Formula  Symmetry  Case  Theory  Remark  Result
manganese boride (MnB2)  P6/mmm  neutral interstitial O (O(i)), 24-atom cell  WC  -  mean density of states in a window of roughly ±0.4 eV centred on EF 0.380 states/eV per atom; spin polarisation in the vicinity of the Fermi level 1.68 %; total spin magnetic moment of the cell 0.955 μ_B
Ti5NbRu6  I4/mmm  Hf substituting for Ti (site 3 of 3), 10% Hf  GGA-PBEsol  -  mean density of states in a window of roughly ±0.4 eV centred on EF 0.547 states/eV per atom
WTeSe  Pm  -  GGA-PBE  -  mean density of states in a window of roughly ±0.4 eV centred on EF 0.263 states/eV per atom
TaMoSe3Te  P3m1  Nb substituting for Ta, 1 in 4  vdW-DF2  doubtful: the cells may differ in a second way, such as a distortion that only some of them made, so their differences needn't come from the stated change  mean density of states in a window of roughly ±0.4 eV centred on EF 0.402 states/eV per atom
ordered InTe0.5Se0.5  P4/mmm  -  DFT-LDA  -  mean density of states in a window of roughly ±0.4 eV centred on EF 0.374 states/eV per atom; excess enthalpy over a mechanical mixture of Fm-3m InTe and Fm-3m InSe 28.50 meV/atom
RhPtAl2  P4/mmm  neutral Al-on-Pt antisite, under -2.25% of biaxial strain in the (001) plane, 32-atom cell  GGA-PBE  -  mean density of states in a window of roughly ±0.4 eV centred on EF 0.431 states/eV per atom
ordered Ta0.5Nb0.5N  Pmm2  C substitutional on N (CN) (next to 2 Nb and 4 Ta), 12.5% C  GGA-PBE  doubtful  mean density of states in a window of roughly ±0.4 eV centred on EF 0.235 states/eV per atom
cubic Laves phase Zn2Zr  -  Cd substitutional on Zn (CdZn), 1 in 16  r2SCAN meta-GGA  doubtful  mean density of states in a window of roughly ±0.4 eV centred on EF 0.924 states/eV per atom
CoNiSi2  Pmmm  Al substituting for Co, under -3.6% of biaxial strain in the (100) plane, 1 in 8  GGA-PBEsol  -  mean density of states in a window of roughly ±0.4 eV centred on EF 0.457 states/eV per atom
full-Heusler Ni2MnSb  -  -  GGA-PBEsol  -  mean density of states in a window of roughly ±0.4 eV centred on EF 0.573 states/eV per atom; spin polarisation in the vicinity of the Fermi level -12.50 %; largest single-site spin moment (m_max) 3.478 μ_B
WMo4  C2/m  -  r2SCAN+SOC  -  mean density of states in a window of roughly ±0.4 eV centred on EF 0.556 states/eV per atom
SnPt3S2Se6  P3m1  Cl substituting for Se (site 6 of 6), 16.7% Cl  PBE+D3(BJ)  doubtful  mean density of states in a window of roughly ±0.4 eV centred on EF 0.345 states/eV per atom